First-principles data

An O atom (bonded to 1 In, 1 Ga and 1 Zn; 2.86 Å from the defect) at interstitial H (charge -1; as H on metal; nearest metals Zn at 1.8 Å, In at 1.9 Å, Ga at 2.6 Å, Zn at 2.7 Å and Ga at 3.4 Å) in low-density a-InGaZnO$_{4}$ (ρ = 5.53 g/cm³) was studied in HSE06 on r2SCAN geometries (remark: such values missed their lab check; a learned potential made the glass; usually not the lowest form at this charge), where its ¹⁷O quadrupolar coupling constant C_Q equals 5.49 MHz.